spinel MgIn₂S₄ (100) grown on cubic GaAs (100) / r2SCAN+rVV10 / shortest distance across the interface 2.32 Å
cubic SiC₂N₄ (110) grown on tetragonal Ga₂AsP (100) [zincblende (110)] / r2SCAN+rVV10 / interface separation energy 0.586 J/m^2 / shortest distance across the interface 2.03 Å / interfacial dipole -0.102 eV
TiAl (101)–KBr (001) interface / r2SCAN+rVV10 / separation between the metal and substrate slabs 3.02 Å
Ge/Si0.1875Ge0.6875Sn0.125 on Si0.3125Ge0.6875(001) / HSE06 with spin–orbit coupling / conduction band offset ΔEc (positive if lower in the first layer) -0.0749 eV / valence band offset ΔEv (positive if lower in the second layer) -0.0681 eV / calculated bandgap of the first layer 0.699 eV / calculated bandgap of the second layer 0.556 eV
W₃Os/amorphous ZrO₂ stack / DFT (r2SCAN) (remark: a learned potential made the glass; this method failed a lab check: effective work function on HfO₂) / EWF 4.17 eV
film of cubic LaP (100) on hexagonal GdInO₃ (101̄0) / r2SCAN+rVV10 with HSE06 band edges (remark: 4f levels left out) / valence band offset ΔEv (positive if lower in the substrate) 2.86 eV / conduction band offset ΔEc (positive if lower in the substrate) -0.603 eV
triclinic Te₃SeO₈ (001) grown on cubic GaAs (110) / r2SCAN+rVV10 / interface separation energy 0.204 J/m^2 / shortest distance across the interface 1.97 Å / interfacial dipole -0.936 eV
monoclinic Bi₂Se₃O₁₀ (100) grown on β-PbF₂ (111) / r2SCAN+rVV10 / interface separation energy 0.357 J/m^2 / shortest distance across the interface 2.05 Å / interfacial dipole 1.02 eV
AcNi₅Si₃ (actinium nickel silicide) (space group Cmcm, orthorhombic) / DFT (r2SCAN) / magnetic moment 0.00 Bohr magnetons per atom
film of orthorhombic SrCO₃ (101) on triclinic HfZrO₄ (001) [baddeleyite (001)] / r2SCAN+rVV10 with HSE06 band edges / valence band offset ΔEv (positive if lower in the substrate) -0.818 eV / conduction band offset ΔEc (positive if lower in the substrate) 0.216 eV
film of trigonal SrZn₂As₂ (101̄1) on rhombohedral Sr₃P₂O₈ (011̄5) / r2SCAN+rVV10 with HSE06 band edges / valence band offset ΔEv (positive if lower in the substrate) 4.47 eV / conduction band offset ΔEc (positive if lower in the substrate) -1.97 eV
film of cubic MgAl₂O₄ (110) on cubic CoAl₂O₄ (110) / r2SCAN+rVV10 with HSE06 band edges / valence band offset ΔEv (positive if lower in the substrate) -1.80 eV / conduction band offset ΔEc (positive if lower in the substrate) 0.386 eV
trigonal Ag₂F (101̄0) grown on cubic ZnSe (110) / r2SCAN+rVV10 / shortest distance across the interface 1.99 Å / interfacial dipole -0.351 eV
fcc Cu (111) grown on orthorhombic Ca₃GeO (121) / r2SCAN+rVV10 (remark: this method failed a lab check: work of separation) / interface separation energy 1.30 J/m^2
PtS₂/WSe₂ bilayer / r2SCAN+rVV10 with HSE06 band edges / conduction band offset ΔEc (positive if lower in the bottom layer) -0.723 eV
film of trigonal CaCd₂Sb₂ (101̄1) on rock-salt MgO (100) / r2SCAN+rVV10 with HSE06 band edges / valence band offset ΔEv (positive if lower in the substrate) 3.12 eV / conduction band offset ΔEc (positive if lower in the substrate) -3.00 eV